cubic Mg₃NBi [No. 221] by r2SCAN (remark: without LO-TO splitting) -> highest optical phonon frequency at Γ 418 cm-1
HfAl7 [Fm-3m] by PBEsol (remark: without LO-TO splitting) -> highest optical phonon frequency at Γ 334 cm-1
orthorhombic Pb₃CdTe₄ [No. 65] by r2SCAN (remark: without LO-TO splitting) -> highest optical phonon frequency at Γ 117 cm-1
LaGeN2F [Cmcm], -0.8% uniaxial strain along [100] by PET-OMat-S (machine-learned potential) (remark: without LO-TO splitting) -> highest optical phonon frequency at Γ 924 cm-1
InAl3Ga3P4Sb3 [Cm], -1.5% biaxial strain in the (001) plane by HSE06 (remark: without LO-TO splitting) -> highest optical phonon frequency at Γ 442 cm-1
RbMgZnBO3Br2 [R3], on the lattice of KMgZnBO3Br2 by PBE0 (remark: without LO-TO splitting) -> highest optical phonon frequency at Γ 1291 cm-1
orthorhombic Ga₅N₂As₃ [No. 44] by r2SCAN (remark: without LO-TO splitting) -> highest optical phonon frequency at Γ 618 cm-1
tetragonal TiRh₄ [No. 139], keeping the CrRh₄ lattice by PBEsol (remark: without LO-TO splitting) -> highest optical phonon frequency at Γ 270 cm-1
hexagonal YNiAs [No. 194] by r2SCAN (remark: without LO-TO splitting) -> highest optical phonon frequency at Γ 273 cm-1
trigonal Sr₃Ti₂ZrO₉ [No. 164] by r2SCAN (remark: without LO-TO splitting) -> highest optical phonon frequency at Γ 853 cm-1
rhombohedral B₅Bi₂As₂Sb [No. 160], +2% (0001) biaxial strain by PBEsol (remark: without LO-TO splitting) -> highest optical phonon frequency at Γ 653 cm-1
Ac2Lu2Te5S [Cm], -2.4% biaxial strain in the (010) plane by PBEsol (remark: without LO-TO splitting) -> highest optical phonon frequency at Γ 215 cm-1